First-principles data

silicon substituted for carbon near the interface of SiO2 with the (1-100) face of 4H-SiC, in 4H-SiC, d = 5.6 Å from interface 2, site CN = 4 (Si) by r²SCAN (remark: one site in one model; shallow levels aren't counted) → stable charge state q at EF = EV (4H-SiC) 1 e, equilibrium defect charge with EF aligned to the bottom of the conduction band of 4H-SiC 0.00 e